Computed values

When the band of the antisymmetric C-H stretch of CH3 bonded to C (2 modes per cell) at the reacting site after the step OH* + EtSH → SEt* + H2O on hydroxylated monoclinic HfO2(-111), with 2.3 terminal OH and 2.3 bridging OH per nm² (1.3 nm² cell) is calculated with rev-vdW-DF2 (remark: not checked against measurements; the product may have lower forms), the IR intensity per cell with the field normal to the surface is 26 km/mol.
We ran harmonic transition-state theory on RPBE//rev-vdW-DF2 on the surface reaction cyclo[CH2CH2CH2CH2CH2CH2CHCH](ads) → cyclo[CH2CH2CH2CHCH2CH2CHCH](ads) + H(ads) on Cu(111) (remark: the reactant is unbound in this method, so this means little) and found that its base-10 logarithm of the forward reaction rate constant in s⁻¹ at 200 °C is -5.6, its base-10 logarithm of the forward reaction rate constant in s⁻¹ at 300 °C is -2.3 and its base-10 logarithm of the forward reaction rate constant in s⁻¹ at 400 °C is -0.1.
We ran DFT (r2SCAN) on P substituting for Sc at the coincidence interface of Al3Sc(111) with N-terminated WC-type TaN(0001) (0.87 nm² of interface per solute atom, surface cell ratio 1:4, relative rotation 0°, residual TaN strain -1.6% / -1.6%) (remark: not checked against measurements; an idealized interface, with no sites tried inside the TaN; the conductor would break within itself first; the fracture surfaces are metastable) and found that its surface segregation energy of a substitutional solute from bulk Al3Sc onto the Al3Sc fracture surface (< 0 when bound) is -1.15 eV.
We ran HSE06 ΔSCF on r2SCAN geometries on a Zn atom (neighbours O at 1.96, 1.97, 1.99 and 2.02 Å; nearest metal In at 2.96 Å; 2.57 Å from the defect) at interstitial H (charge +1; as a hydroxyl; nearest metals Zn at 2.6 Å, Zn at 2.6 Å and In at 3.1 Å) in amorphous InGaZnO4 with a low mass density of 4.75 g cm⁻³ (remark: not checked against measurements; a learned potential made the glass; without the cell's charged background, about 0.2 eV higher per unit of positive charge) and found that its zinc 2p core-level binding energy minus its mean value in the film without defects is -0.21 eV.